Computed values

LiCaYPd2 in Pnma, No. 62 by PBEsol -> bulk modulus 59 GPa
CdIn2SiO6 in Cmc21 by r²SCAN -> bulk modulus 149 GPa
NiCuBe6 in Fm-3m, No. 225 by r²SCAN -> bulk modulus 150 GPa
VF2 in P-3m1 by r²SCAN+U+rVV10 -> bulk modulus 48 GPa
CrBO3 in R-3c, No. 167 by r²SCAN -> bulk modulus 215 GPa
NaLiZnS2 in P3m1, No. 156 by r²SCAN -> bulk modulus 46 GPa
SrTa2O6 in Amm2 by r²SCAN -> bulk modulus 165 GPa
BaTe3 in P-421m, No. 113 by r²SCAN -> bulk modulus 26 GPa